Simulation summary

Ge4 Li4 Sm3 in Immm, orthorhombic was studied in r2SCAN, where its electrons per atom (filled shells, Sm 5d) equals 2.2, its band centre from the Fermi level (filled shells, Sm 5d) equals -1.80 eV, its electrons per atom (filled shells, Ge 4s) equals 1.4, its band centre from the Fermi level (filled shells, Ge 4s) equals -7.88 eV, its electrons per atom (filled shells, Ge 4p) equals 3.4 and its band centre from the Fermi level (filled shells, Ge 4p) equals -1.65 eV.
Within r2SCAN+rVV10, Cd1 Cu2 Se1 Sn1 Te3 in Cm, monoclinic is found to have an electron mass (at 20° from a) of 0.17 m_e, an electron mass (along b) of 0.17 m_e and an electron mass (at 20° from the normal to the ab plane) of 0.21 m_e.
Within r2SCAN, La2 Rh2 Sb1 in Immm, orthorhombic is found to have a field gradient Vzz (Sb) of -17.4 ×10²¹ V/m², a field gradient's asymmetry (Sb) of 0.02, a quadrupole coupling size (Sb) of 228 MHz and a highest NQR line (Sb) of 68.4 MHz.
Br1 Cl5 Fr2 Sn1 in I4mm, tetragonal was studied in r2SCAN+rVV10, where its distance to the next valence band equals 0.00 eV.
CsLiNpSe3 in Cmcm was studied in r2SCAN+rVV10, where its hole mass (along a) equals 1.2 m_e, its hole mass (along c) equals 3.6 m_e and its hole mass (along b) equals 32 m_e.
Within r2SCAN+U+rVV10, C6H12K2MnN8O16 in P-1, triclinic is found to have a shear modulus of 11.7 GPa, a Young's modulus of 30.9 GPa, a Poisson ratio of 0.32, a density of 2.11 g/cm³, a hydrostatic bulk modulus of 26.2 GPa and a universal anisotropy index of 1.7.
Within HSE06, KSrSmBr6 in P-31c (remark: 4f levels left out) is found to have a calculated band gap of 5.50 eV.
Within r2SCAN, Ag1 As1 Hg2 O4 in Pbam, orthorhombic is found to have an electron density of states mass of 0.30 m_e, an effective density of conduction states at 300 K of 4e+18 per cm³, a distance to the next conduction band of 1.73 eV, a hole mass of 0.84 m_e, a hole density of states mass of 0.92 m_e and an effective density of valence states at 300 K of 2.2e+19 per cm³.
C28H28CuN2O8 in P-1, triclinic was studied in r2SCAN+rVV10, where its site moments (N) equals 0.05 μB and its site moments (Cu) equals 0.67 μB.
Within r2SCAN, the 119Sn Mössbauer spectrum of C1 Sc1 Sn1 Zr1 in P-3m1, trigonal is found to have an isomer shift against CaSnO3 or SnO2 (Sn) of 2.16 mm/s, a quadrupole splitting (Sn) of 2.81 mm/s, a field gradient Vzz (Sn) of -34.0 ×10²¹ V/m² and a field gradient's asymmetry (Sn) of 0.00.
Within r2SCAN+rVV10, C9H12N6OS in P-1 is found to have an electron effective mass of 2.90 m_e.
C2H5Cd2N5O8S2 in P-1, triclinic was studied in r2SCAN+rVV10, where its distance to the next valence band equals 0.22 eV.